Calculated properties

r2SCAN predicts that the dilute limit of Mn doping in YbPdIn2 (space group Cmcm) (remark: it replaces In; with a chemical potential of -0.42 eV for the replaced atom) has a solution enthalpy referenced to the pure solute element of 0.28 eV. r2SCAN predicts that the dilute limit of Sb doping in C11b Zr2Cu (remark: it replaces Cu; with a chemical potential of -0.38 eV for the replaced atom) has a solution enthalpy referenced to the pure solute element of -1.11 eV. r2SCAN predicts that the dilute limit of Al doping in CrNb4S8 (space group P6_3/mmc) (remark: it replaces Cr; with a chemical potential of -2.48 eV for the replaced atom) has a solution enthalpy referenced to the pure solute element of -2.54 eV. r2SCAN gives a dilute Ru solute in Ti2GeSi (space group P21/m) (remark: it replaces Ti; with a chemical potential of -1.33 eV for the replaced atom) a solution enthalpy referenced to the pure solute element of 0.24 eV. r2SCAN gives the dilute limit of Sn doping in V5Se4 (space group C2/m) (remark: it replaces Se; with a chemical potential of -2.12 eV for the replaced atom) a solution enthalpy referenced to the pure solute element of 0.64 eV. r2SCAN gives a dilute Mn solute in Y7Rh3 (space group P63mc) (remark: it replaces Y; with a chemical potential of -0.11 eV for the replaced atom) a solution enthalpy referenced to the pure solute element of 0.60 eV. r2SCAN gives the dilute limit of Rh doping in Chevrel-phase BaMo6S8 (remark: it replaces Mo; with a chemical potential of -0.27 eV for the replaced atom) a solution enthalpy referenced to the pure solute element of -0.20 eV. r2SCAN predicts that the dilute limit of Si doping in TiCoAs (space group Pnma) (remark: it replaces As; with a chemical potential of -1.48 eV for the replaced atom) has a solution enthalpy referenced to the pure solute element of -1.61 eV.